Computed values

The etch step (*Si)3CH + H2O(g) → (*Si)3C(OH) + H2(g) (H2O replacing H) on (000-1)-oriented 4H-SiC in which every outermost carbon atom carries one hydrogen atom (0.98 nm² slab model) was studied in transition-state theory on RPBE//r2SCAN+rVV10 (remark: r2SCAN+rVV10 missed its lab check on barriers; a lower path may exist; on the hexagonally stacked one of this polytype's two terraces), where its base-10 logarithm of the reaction rate in s⁻¹ per unoccupied site, starting from the gaseous reactant at 1 Torr and 25 °C equals -72.1, its base-10 logarithm of the reaction rate in s⁻¹ per unoccupied site, starting from the gaseous reactant at 1 Torr and 250 °C equals -39.9 and its base-10 logarithm of the reaction rate in s⁻¹ per unoccupied site, starting from the gaseous reactant at 1 Torr and 600 °C equals -22.6.
An O atom (bonded to 1 In and 2 Zn at 1.88 to 2.12 Å) in amorphous In-Zn mixed oxide with a molar In-to-Zn ratio of 1:2 (melt-quench model no. 2, without defects) was studied in LAK on r2SCAN geometries (remark: such values missed their lab check; a learned potential made the glass), where its C_Q(¹⁷O) equals 3.50 MHz.
Within PBE0-D3(BJ)//ωB97X-D3(BJ), the gas-phase dissociative electron attachment e⁻ + SiMe3I → SiMe2I⁻ + CH3 (remark: not checked against measurements) is found to have a thermochemical reaction threshold ΔE(0 K) of 2.07 eV.
Within ωB97M-V//ωB97X-D3(BJ), the gas-phase dissociative electron attachment e⁻ + Ge(OMe) → Ge + OCH3⁻ (remark: not checked against measurements; an atom's spin-orbit lowering may be too small) is found to have a thermochemical reaction threshold ΔE(0 K) of 2.16 eV.
Within r2SCAN+rVV10, the etch step SF4(g) → F (on 1 Ti) + SF3 (on 1 O) (SF4 breaking its S-F bond) on bare anatase TiO2(101) slab (1.16 nm² slab model) is found to have a calculated pre-reaction bandgap of the thin slab with surface states of 2.89 eV and a calculated bandgap of the thin slab with surface states in the adsorbed-product configuration of 2.89 eV.
Within r²SCAN, Ru at the Σ19 (116) symmetric tilt grain boundary about [1-10] in bcc Mo (A = 0.61 nm² per solute) (remark: only its sign was checked against measurements) is found to have a Rice-Wang strengthening energy per solute atom (positive = strengthening, negative = embrittling), solute in its most stable site on either fracture surface of 0.02 eV and a solute-induced change in work of separation, with the solute at its most stable site on either fracture surface of 0.01 J/m2.
Within r2SCAN+rVV10, the band of the wag of GeH2 bonded to two Ge (mixed with the twist of GeH2 bonded to two Ge; 2 modes per cell) at the reacting site before the step H* + H* → H2(g) (with both atoms from the first of two neighbouring top atoms that aren't dimerised (GeH-H and GeH-H); each site atom also has an outer H) on H-covered Ge(001)-2×1 (2.6 nm² cell) is found to have a harmonic wavenumber of the lowest mode in the band of 575 cm⁻¹ and a highest harmonic frequency in the band of 584 cm⁻¹.
Within r2SCAN+rVV10, the band of the rock of CH3 bonded to Si (mixed with the antisymmetric Si-C stretch of CH3 bonded to Si; the 3rd highest in wavenumber of 3 such; 3 modes per cell) at the reacting site after the step SiMe3(NMe2) → SiMe3* + NMe2* on HfO2(-111) (monoclinic, clean surface) (A_cell = 1.3 nm²) (remark: not checked against measurements; the product may have lower forms) is found to have an out-of-plane IR intensity per cell of 0.2 km/mol.